Calculated properties

| Compound | Symmetry | Case | Method | Remark | Result |
|---|---|---|---|---|---|
| Al<sub>3</sub>Hf | I4/mmm, #139 | freestanding [100]-oriented nanowire, 1.05 nm in diameter,, D0_22, 20-atom repeat unit (Al<sub>15</sub>Hf<sub>5</sub>) | PBEsol on rescaled r2SCAN geometries | not checked against measurements; partly reconstructed from the ideal cut | excess energy over the bulk crystal (0 K) 0.797 eV/atom; excess energy per nominal surface area (0 K) 1.98 J/m² |
| HfN | Fm-3m | free-standing 0.39 nm thick (111) film, 3 atomic layers, both faces Hf-terminated | r2SCAN | not checked against measurements; magnetic here, unlike the bulk, perhaps spuriously | excess energy over the bulk crystal (0 K, surplus atoms referred to Hf metal) 0.743 eV/atom; excess energy per nominal surface area (0 K, surplus atoms referred to Hf metal) 2.03 J/m² |